compound; case; theory; remark; result
aqueous cleavage of the Si-N bond of Si(NH2)3-NHSiH3 (a cluster model of silicon nitride) by NH2OH (by its O); 3 extra explicit H2O, [etchant] = 1 M, associative pathway; r2SCAN-D4/SMD//B3LYP-D4; this method missed its lab check; "ΔG of the reactant complex vs. separated reactants (25 °C) 9.0 kJ/mol; Gibbs energy of activation for TS1 measured from the separated reactants (Si-O formation and H transfer, 25 °C) 57.5 kJ/mol; Gibbs free energy of the first intermediate (adduct) relative to the separated reactants at 25 °C -5.7 kJ/mol; ΔG of the second intermediate vs. separated reactants (adduct, 25 °C) 41.1 kJ/mol; G(TS3, Si-N breaking + H transfer) − G(separated reactants) at 25 °C 46.9 kJ/mol; relative free energy of the product complex (PC) at 25 °C, with the sum of the isolated reactants set to zero -34.9 kJ/mol"
splitting of AlF2(H2O)-OAl(OH)2(H2O) (Al2O3 model cluster) at the Al–O bond by H2O2 (its O–O bond remaining unbroken) under aqueous conditions; plus 3 explicit H2O, etchant conc. 1 M, route beginning with attachment of the incoming group to the metal; r2SCAN-D4/SMD//B3LYP-D4; "this method missed its lab check; includes the metal's uptake of water; the metal may hold too few waters; forms with a further bridge, which can be much lower, were left out"; "ΔG of the reactant complex vs. separated reactants (25 °C) -25.0 kJ/mol; ΔG_TS1 relative to the sum of the isolated reactants (Al–O bond making, T = 25 °C) -12.3 kJ/mol; free energy of intermediate 1 (bond not yet cleaved, new ligand other than water bound to the metal) at 25 °C with respect to the separated reactants -19.6 kJ/mol; G(TS2, 2 H transfers) − G(separated reactants) at 25 °C -11.3 kJ/mol; ΔG(IM2) relative to isolated reactants (bond unbroken, new metal-bound group other than H₂O, T = 25 °C) -8.6 kJ/mol; TS3 free energy vs. free reactants (Al-O bond rupture, 25 °C) 24.7 kJ/mol"
H3PO4-facilitated water attack on cluster-modeled SiCN (Si(CH2SiH3)(OH)2-NHSiH3) with Si-N bond rupture in an aqueous medium; 3 extra explicit H2O, [etchant] = 1 M, associative pathway; ωB97M-V/SMD//B3LYP-D4; this method missed its lab check; "ΔG of the reactant complex vs. separated reactants (25 °C) 28.4 kJ/mol; ΔG_TS1 relative to the sum of the isolated reactants (Si–O bond making, T = 25 °C) 41.8 kJ/mol; Gibbs free energy of the first intermediate (adduct) relative to the separated reactants at 25 °C 31.1 kJ/mol; ΔG of the second intermediate vs. separated reactants (adduct, 25 °C) 24.8 kJ/mol; TS3 free energy vs. free reactants (Si-N bond rupture, 25 °C) 27.0 kJ/mol; relative free energy of the product complex (PC) at 25 °C, with the sum of the isolated reactants set to zero -30.8 kJ/mol"
aqueous cleavage of the Si-Si bond of Si(OH)-Si across the dimer of a nine-atom cage cut from Si(100) and capped with H (a cluster model of silicon) by F⁻; 3 extra explicit H2O, [etchant] = 1 M, associative pathway; ωB97M-V/SMD//B3LYP-D4; this method missed its lab check; "ΔG of the reactant complex vs. separated reactants (25 °C) 19.1 kJ/mol; ΔG_TS1 relative to the sum of the isolated reactants (Si–F bond making, T = 25 °C) 72.9 kJ/mol; Gibbs free energy of the first intermediate (adduct) relative to the separated reactants at 25 °C 25.5 kJ/mol; free energy of the second transition state (Si–Si bond breaking) with respect to the isolated reactants at 25 °C 31.4 kJ/mol; Gibbs free energy of the second intermediate (bond cleaved, new group on the central atom) relative to the separated reactants at 25 °C 18.7 kJ/mol; free energy of the third activated complex (H transfer) relative to the sum of the individual reactant free energies at 25 °C 36.3 kJ/mol"
aqueous-phase reaction of H2O with SiH(OH)2-SiH3 (Si cluster model) that breaks the Si-Si bond; direct mechanism in pure water, no adduct, 3 extra explicit H2O; r2SCAN-D4/SMD//B3LYP-D4; this method missed its lab check; "ΔG of the reactant complex vs. separated reactants (25 °C) 1.1 kJ/mol; Gibbs energy of activation Δ‡G at 25 °C for step 1 (silicon–oxygen bond formation, silicon–silicon bond cleavage and hydrogen transfer) referenced to the separated reactants 85.6 kJ/mol; Gibbs free energy of the intermediate (bond cleaved, new group on the central atom) relative to the separated reactants at 25 °C 58.8 kJ/mol; relative free energy of the product complex (PC) at 25 °C, with the sum of the isolated reactants set to zero -102.4 kJ/mol"
breaking of the Si-Ge bond in a cluster model of SiGe, SiH2(OH)-GeH3, on reaction with HF2⁻ in the aqueous phase; 3 extra explicit H2O, [etchant] = 1 M, associative pathway; r2SCAN-D4/SMD//B3LYP-D4; this method missed its lab check; "ΔG of the reactant complex vs. separated reactants (25 °C) 13.7 kJ/mol; G(TS1) − ΣG(isolated reactants) at 25 °C (Si–F bond formation and 2 H transfers) 44.5 kJ/mol; Gibbs free energy of the first intermediate (adduct) relative to the separated reactants at 25 °C 31.6 kJ/mol; relative free energy of TS2 at 25 °C (Si-Ge cleavage, separated reactants taken as zero) 40.8 kJ/mol; Gibbs free energy of the second intermediate (bond cleaved, new group on the central atom) relative to the separated reactants at 25 °C 22.2 kJ/mol; free energy of the third activated complex (H transfer) relative to the sum of the individual reactant free energies at 25 °C 26.0 kJ/mol"
silicon–oxygen bond rupture in a cluster model of P2O5–SiO2 glass, Si(OH)3-OPO(OH)2, through acid hydrolysis with the H3O⁺ ion in aqueous media; 3 extra explicit H2O, [etchant] = 1 M, associative pathway; LC-ωPBE-D3(BJ)/SMD//B3LYP-D4; "this method missed its lab check; probably too high, as the hydronium must stay beside the bond"; "ΔG of the reactant complex vs. separated reactants (25 °C) 8.8 kJ/mol; Gibbs free energy of the first intermediate (adduct) relative to the separated reactants at 25 °C 42.1 kJ/mol; ΔG of the second intermediate vs. separated reactants (adduct, 25 °C) 55.4 kJ/mol; relative free energy of the product complex (PC) at 25 °C, with the sum of the isolated reactants set to zero 15.3 kJ/mol"
breaking of the Si-O bond in a cluster model of SiO2, Si(OH)3-OSi(OH)3, on reaction with OH⁻ in the aqueous phase; 6 extra explicit H2O, [etchant] = 1 M, associative pathway; PBE0-D3(BJ)/SMD//B3LYP-D4; this method missed its lab check; "ΔG of the reactant complex vs. separated reactants (25 °C) -43.2 kJ/mol; ΔG_TS1 relative to the sum of the isolated reactants (Si–O bond making, T = 25 °C) 22.6 kJ/mol; Gibbs free energy of the first intermediate (adduct) relative to the separated reactants at 25 °C 20.0 kJ/mol; ΔG of the second intermediate vs. separated reactants (adduct, 25 °C) -3.4 kJ/mol; TS3 free energy vs. free reactants (Si-O bond rupture, 25 °C) 9.7 kJ/mol; relative free energy of the product complex (PC) at 25 °C, with the sum of the isolated reactants set to zero -31.6 kJ/mol"
the aqueous cleavage of the B-F bond of [BF3-F]⁻ by acid hydrolysis with H3O⁺; 3 further explicit waters, etchant at 1 mol/L, direct path with no adduct; DLPNO-CCSD(T)/CBS//B3LYP-D4 plus ωB97M-V/SMD solvation; this method missed its lab check; "ΔG of the reactant complex vs. separated reactants (25 °C) 25.8 kJ/mol; ΔG‡ relative to separated reactants (B–O forming, B–F breaking, 2 H transfers, 25 °C) 117.6 kJ/mol; relative free energy of the product complex (PC) at 25 °C, with the sum of the isolated reactants set to zero 53.4 kJ/mol"
aqueous-phase Si–C scission by OH⁻ in the Si(CH2SiH3)(OH)2-CH2SiH3 cluster model of SiC or SiCO; 3 extra explicit H2O, [etchant] = 1 M, associative pathway; ωB97M-V/SMD//B3LYP-D4; this method missed its lab check; "ΔG of the reactant complex vs. separated reactants (25 °C) -8.9 kJ/mol; ΔG_TS1 relative to the sum of the isolated reactants (Si–O bond making, T = 25 °C) 54.7 kJ/mol; G_rel of the intermediate (adduct, 25 °C, separated reactants as reference) 39.4 kJ/mol; ΔG_TS2 relative to the free reactants (Si-C breaking with H transfer, T = 25 °C) 101.9 kJ/mol; relative free energy of the product complex (PC) at 25 °C, with the sum of the isolated reactants set to zero -89.0 kJ/mol"
the aqueous oxidation of the Si-Si bond of SiF-Si at a corner of a ten-atom cage cut from silicon and capped with H, as on a (111) face (a cluster model of silicon) by H2O2; 3 further explicit waters, etchant at 1 mol/L, multistep oxidation; LC-ωPBE-D3(BJ)/SMD//B3LYP-D4; this method missed its lab check; "ΔG of the reactant complex vs. separated reactants (25 °C) 30.7 kJ/mol; G_rel of the intermediate (adduct, 25 °C, separated reactants as reference) 83.7 kJ/mol; ΔG‡ of TS2 measured from the separated reactants at 25 °C (Si–O formation with Si–Si and O–O scission and 2 H transfers) 105.4 kJ/mol; relative free energy of the product complex (PC) at 25 °C, with the sum of the isolated reactants set to zero -465.4 kJ/mol"
breaking of the Si-N bond in a cluster model of SiBN, Si(OH)3-NHBH2, on reaction with OH⁻ in the aqueous phase; 3 extra explicit H2O, [etchant] = 1 M, associative pathway; ωB97M-V/C-PCM//B3LYP-D4; this method missed its lab check; "ΔG of the reactant complex vs. separated reactants (25 °C) -17.0 kJ/mol; ΔG_TS1 relative to the sum of the isolated reactants (Si–O bond making, T = 25 °C) 36.2 kJ/mol; G_rel of the intermediate (adduct, 25 °C, separated reactants as reference) 9.8 kJ/mol; free energy of the second transition state (Si–N bond breaking and hydrogen transfer) with respect to the isolated reactants at 25 °C 46.7 kJ/mol; relative free energy of the product complex (PC) at 25 °C, with the sum of the isolated reactants set to zero -55.9 kJ/mol"
Si-Br cleavage reaction between the OH⁻ anion and halogen-etched silicon in aqueous media (cluster model: Si(SiH3)3-Br); direct mechanism with no adduct intermediate, 3 additional explicit waters, etchant concentration 1 mol/L; ωB97M-V/SMD//B3LYP-D4; this method missed its lab check; "ΔG of the reactant complex vs. separated reactants (25 °C) 38.5 kJ/mol; relative free energy of the product complex (PC) at 25 °C, with the sum of the isolated reactants set to zero -86.9 kJ/mol"
cleavage of the Ge–Si bond by aqueous F⁻ in the GeH(SiH3)F-SiH3 cluster model of SiGe; 3 extra explicit H2O, [etchant] = 1 M, associative pathway; PBE0-D3(BJ)/SMD//B3LYP-D4; this method missed its lab check; "ΔG of the reactant complex vs. separated reactants (25 °C) 26.9 kJ/mol; ΔG_TS1 relative to the sum of the isolated reactants (Ge–F bond making, T = 25 °C) 35.5 kJ/mol; Gibbs free energy of the first intermediate (adduct) relative to the separated reactants at 25 °C 16.7 kJ/mol; Gibbs free energy of the second intermediate (bond cleaved, new group on the central atom) relative to the separated reactants at 25 °C 144.1 kJ/mol; free energy of the third activated complex (H transfer) relative to the sum of the individual reactant free energies at 25 °C 145.8 kJ/mol; relative free energy of the product complex (PC) at 25 °C, with the sum of the isolated reactants set to zero 18.8 kJ/mol"
Ga–As bond scission in Ga(OH)2(H2O)-AsH2, a molecular model of GaAs, via acidic hydrolysis with H3O⁺ in water; with 4 extra water molecules treated explicitly, 1 mol L⁻¹ etchant, via hydrolysis; r2SCAN-D4/SMD//B3LYP-D4; "this method missed its lab check; includes the metal's uptake of water; the metal may hold too few waters"; "ΔG of the reactant complex vs. separated reactants (25 °C) -31.6 kJ/mol; Gibbs energy of the first transition state relative to the separated reactants (3 H transfers, 25 °C) 30.7 kJ/mol; Gibbs free energy of the intermediate (bond intact, no new ligand other than water on the metal) relative to the separated reactants at 25 °C -2.9 kJ/mol; relative free energy of the product complex (PC) at 25 °C, with the sum of the isolated reactants set to zero -5.7 kJ/mol"
aqueous cleavage of the B-O bond of B(OH)2-OSi(OH)3 (a cluster model of borosilicate glass) by water (helped by ethylenediamine); 3 extra explicit H2O, [etchant] = 1 M, associative pathway; LC-ωPBE-D3(BJ)/SMD//B3LYP-D4; this method missed its lab check; "ΔG of the reactant complex vs. separated reactants (25 °C) -4.5 kJ/mol; ΔG_TS1 relative to the sum of the isolated reactants (B–O bond making, T = 25 °C) 34.0 kJ/mol; Gibbs free energy of the first intermediate (adduct) relative to the separated reactants at 25 °C 26.9 kJ/mol; ΔG of the second intermediate vs. separated reactants (adduct, 25 °C) -19.5 kJ/mol; TS3 free energy vs. free reactants (B-O bond rupture, 25 °C) 29.2 kJ/mol; relative free energy of the product complex (PC) at 25 °C, with the sum of the isolated reactants set to zero -7.9 kJ/mol"
breaking of the Si-O bond in a cluster model of SiO2, Si(OSiH3)(OH)F-OSiH3, on reaction with OH⁻ in the aqueous phase; 3 extra explicit H2O, [etchant] = 1 M, associative pathway; ωB97M-V/C-PCM//B3LYP-D4; this method missed its lab check; "ΔG of the reactant complex vs. separated reactants (25 °C) -27.9 kJ/mol; ΔG_TS1 relative to the sum of the isolated reactants (Si–O bond making, T = 25 °C) 26.0 kJ/mol; G_rel of the intermediate (adduct, 25 °C, separated reactants as reference) -33.3 kJ/mol; relative free energy of TS2 at 25 °C (Si-O cleavage, separated reactants taken as zero) 3.6 kJ/mol; relative free energy of the product complex (PC) at 25 °C, with the sum of the isolated reactants set to zero -23.3 kJ/mol"
aqueous oxidation of the Ge-Ge bond of Ge(SiH3)2(OH)-GeH3 (a cluster model of SiGe) by peracetic acid; one-step oxidation, [etchant] = 1 M, 3 extra explicit H2O; ωB97M-V/SMD//B3LYP-D4; this method missed its lab check; "ΔG of the reactant complex vs. separated reactants (25 °C) 17.7 kJ/mol; relative free energy of the product complex (PC) at 25 °C, with the sum of the isolated reactants set to zero -352.8 kJ/mol"
aqueous cleavage of the Si-F bond of Si(OH)3-F by HO2⁻ (keeping its O-O bond); 3 extra explicit H2O, [etchant] = 1 M, associative pathway; ωB97M-V/SMD//B3LYP-D4; this method missed its lab check; "ΔG of the reactant complex vs. separated reactants (25 °C) -20.8 kJ/mol; ΔG_TS1 relative to the sum of the isolated reactants (Si–O bond making, T = 25 °C) 10.2 kJ/mol; G_rel of the intermediate (adduct, 25 °C, separated reactants as reference) -21.6 kJ/mol; relative free energy of TS2 at 25 °C (Si-F cleavage, separated reactants taken as zero) 6.5 kJ/mol; relative free energy of the product complex (PC) at 25 °C, with the sum of the isolated reactants set to zero -16.9 kJ/mol"
aqueous oxidation of the Si-Si bond of Si(BH3⁻)(SiH3)(OH)-SiH3 (a cluster model of silicon with boron) by H2O2; one-step oxidation, [etchant] = 1 M, 3 extra explicit H2O; PBE0-D3(BJ)/SMD//B3LYP-D4; this method missed its lab check; "ΔG of the reactant complex vs. separated reactants (25 °C) 10.9 kJ/mol; Gibbs energy of the transition state relative to the separated reactants (2 Si-O bonds form, Si-Si breaks, O-O breaks and 5 H transfers, 25 °C) 111.3 kJ/mol; relative free energy of the product complex (PC) at 25 °C, with the sum of the isolated reactants set to zero -483.7 kJ/mol"
Ge–Ge bond cleavage by water in the Ge cluster model GeH2(OH)-GeH3 in the aqueous phase; direct mechanism in pure water, no adduct, 3 extra explicit H2O; PBE0-D3(BJ)/SMD//B3LYP-D4; this method missed its lab check; "ΔG of the reactant complex vs. separated reactants (25 °C) 12.6 kJ/mol; Gibbs energy of activation Δ‡G at 25 °C for step 1 (germanium–oxygen bond formation, germanium–germanium bond cleavage and hydrogen transfer) referenced to the separated reactants 143.1 kJ/mol; Gibbs free energy of the intermediate (bond cleaved, new group on the central atom) relative to the separated reactants at 25 °C 127.5 kJ/mol; relative free energy of the product complex (PC) at 25 °C, with the sum of the isolated reactants set to zero 19.0 kJ/mol"
Si-N bond breaking by acid hydrolysis (H3O⁺ in water, Si3N4 cluster model Si(OH)3-NH2); 3 extra explicit H2O, [etchant] = 1 M, associative pathway; ωB97M-V/SMD//B3LYP-D4; this method missed its lab check; "ΔG of the reactant complex vs. separated reactants (25 °C) -8.0 kJ/mol; ΔG_TS1 relative to the sum of the isolated reactants (Si–O bond making, T = 25 °C) -1.6 kJ/mol; Gibbs free energy of the first intermediate (adduct) relative to the separated reactants at 25 °C -12.7 kJ/mol; ΔG of the second intermediate vs. separated reactants (adduct, 25 °C) 2.7 kJ/mol; TS3 free energy vs. free reactants (Si-N bond rupture, 25 °C) 16.2 kJ/mol; relative free energy of the product complex (PC) at 25 °C, with the sum of the isolated reactants set to zero -70.5 kJ/mol"
Si-O bond-breaking step in the hydrolysis of Ti silicate by liquid water (cluster model Si(OH)3-OTi(OH)3); associative pathway in pure water, 3 extra explicit H2O; PBE0-D3(BJ)/SMD//B3LYP-D4; "this method missed its lab check; includes the metal's uptake of water; the metal may hold too few waters; forms with a further bridge, which can be much lower, were left out"; "ΔG of the reactant complex vs. separated reactants (25 °C) -4.5 kJ/mol; G_rel of the intermediate (adduct, 25 °C, separated reactants as reference) 59.2 kJ/mol; relative free energy of the product complex (PC) at 25 °C, with the sum of the isolated reactants set to zero 15.9 kJ/mol"
Si–O bond cleavage in the low-k organosilicate cluster model Si(CH3)3–OSiH3 by two HF molecules in aqueous solution; 3 more waters included explicitly, 1 mol dm⁻³ etchant with its components already associated, proceeds directly with no adduct; r2SCAN-D4/SMD//B3LYP-D4; this method missed its lab check; "ΔG of the reactant complex vs. separated reactants (25 °C) 23.5 kJ/mol; ΔG‡ relative to separated reactants (Si–F forming, Si–O breaking, 5 H transfers, 25 °C) 84.5 kJ/mol; relative free energy of the product complex (PC) at 25 °C, with the sum of the isolated reactants set to zero 16.1 kJ/mol"